Computed values

We ran r2SCAN on AsLaPt₃ [#107] and found that its reflectance (450 nm) is 45 %, its reflectance (550 nm) is 48 %, its reflectance (633 nm) is 41 % and its reflectance (650 nm) is 46 %.